Simulation summary

## cobalt antimony sulfide (CoSbS) (space group P2_13)
r²SCAN results
Sb quadrupolar coupling magnitude: 542 MHz
highest NQR transition frequency for Sb: 163 MHz
Vzz(S): 3.53 ×10²¹ V/m²
asymmetry parameter of the electric field gradient at S: 0.00
S quadrupolar coupling magnitude: 5.93 MHz
highest NQR transition frequency for S: 2.96 MHz

## PaLa6O12 (space group R-3)
r²SCAN results
N(EF): 0.53 per eV per atom

## SnAu3Y4 (space group Pmm2)
r²SCAN results
single-crystal elastic constant C44: 44.4 GPa
single-crystal elastic constant C55: 13.9 GPa
single-crystal elastic constant C66: 54.7 GPa

## Ru2VTi (space group P4/mmm)
r²SCAN results
N(EF): 0.79 per eV per atom